Simulation summary

We ran r2SCAN on rhombohedral La$_{6}$RuRh$_{2}$Pt (R3, No. 146) and found that its mean ε2 over 800–2500 nm (interband only, no Drude term) is 31.

We ran r2SCAN on trigonal Pd$_{7}$Cu$_{4}$Sn (P$\bar{3}$m1, No. 164) and found that its mean ε2 over 800–2500 nm (interband only, no Drude term) is 33.

When tetragonal MgTa$_{3}$Ru$_{4}$ (I4/mmm, No. 139) is calculated with r2SCAN, the mean ε2 over 800–2500 nm (interband only, no Drude term) is 28.

We ran r2SCAN on orthorhombic Pd$_{5}$Sn (Cmme, No. 67) and found that its mean ε2 over 800–2500 nm (interband only, no Drude term) is 53.

When tetragonal TiCo$_{2}$Ga$_{5}$ (I4/mmm, No. 139) is calculated with r2SCAN, the mean ε2 over 800–2500 nm (interband only, no Drude term) is 30.

We ran r2SCAN on orthorhombic GdCoC$_{2}$ (Amm2, No. 38) and found that its mean ε2 over 800–2500 nm (interband only, no Drude term) is 16.

We ran r2SCAN+rVV10 on tetragonal Sn$_{4}$TeSe$_{4}$ (I4/m, No. 87) and found that its mean ε2 over 800–2500 nm (interband only, no Drude term) is 13.

We ran r2SCAN on hexagonal TmAgPb (P$\bar{6}$2m, No. 189) and found that its mean ε2 over 800–2500 nm (interband only, no Drude term) is 23.